{"compound": "thermally driven ALD of NiSi by alternating exposure of the mixed nickel/silicon-terminated NiSi(111) surface to (cyclopentadienyl)nitrosylnickel and then Si3H8", "system": "doses: 10 Pa for 2 s then 100 Pa for 10 s, with 5 s purges", "method": "a mean-field microkinetic model on RPBE//rev-vdW-DF2 (worse than guessing on published processes)", "remark": "this model missed its lab check; the model has no sink for the precursor's carbon, so any that stays limits growth; saturation is unsure, as dense layers rebuild the surface; no growth of NiSi, with solid SiO2 favoured; that may be false, as this functional puts deposition too far uphill; not yet steady", "net Ni gain per ALD cycle at a substrate temperature of 400 °C [atoms/nm²]": 0.00, "net Si gain per ALD cycle at a substrate temperature of 400 °C [atoms/nm²]": 0.00}
{"compound": "Ni(acac)2/SiH3N(CH3)2 thermal ALD process for NiSi2 on Si-terminated NiSi2(111)", "system": "doses: 10 Pa for 2 s then 100 Pa for 10 s, with 5 s purges, acac: acetylacetonate", "method": "a mean-field microkinetic model on r²SCAN+rVV10//rev-vdW-DF2 (worse than guessing on published processes)", "remark": "this model missed its lab check; the model has no sink for the precursor's carbon, so any that stays limits growth; saturation is unsure, as dense layers rebuild the surface; no growth of NiSi2, with solid SiO2 favoured; that may be false, as this functional puts deposition too far uphill; not yet steady", "net Ni gain per ALD cycle at a substrate temperature of 200 °C [atoms/nm²]": 0.00, "net Si gain per ALD cycle at a substrate temperature of 200 °C [atoms/nm²]": 0.00}
{"compound": "thermal ALD of Ni2Si on Ni-terminated δ-Ni2Si(100) (axes b < a < c) from Ni(tmeda)Cl2, then SiCl4, then H2", "system": "doses: 10 Pa for 2 s then 100 Pa for 10 s then 100 Pa for 10 s, with 5 s purges, tmeda: tetramethylethylenediamine", "method": "a mean-field microkinetic model on rev-vdW-DF2 (worse than guessing on published processes)", "remark": "this model missed its lab check; growth from the precursor alone may be false; the model has no sink for the precursor's carbon, so any that stays limits growth; self-limited growth", "net Ni gain per ALD cycle at a substrate temperature of 200 °C [atoms/nm²]": 3.6, "net Si gain per ALD cycle at a substrate temperature of 200 °C [atoms/nm²]": 1.3}